Crystal	Space group	System	Theory	Result
Ag6GeSi2O9	P212121	-	DFT-HSE06	computed least direct gap 1.56 eV
Al4 C7 Si4	R-3m	pair: Al Si	a learned potential	cost of the cheapest exchange of two atoms by a learned potential, in cells that it relaxed and DFT didn't -0.81 eV; height of the lowest other order in the smallest cells, or in any if it lies clearly below the crystal, by a learned potential, in cells that it relaxed and DFT didn't 0.0 meV per atom